Simulation summary

| formula | symmetry | system | theory | remark | E (small strain) [GPa] |
|---|---|---|---|---|---|
| vanadium mononitride | Fm-3m | in tension along [110], other stresses relaxed | DFT-r2SCAN | in r2SCAN the structure is unstable, or nearly so, even before it's strained | 424 |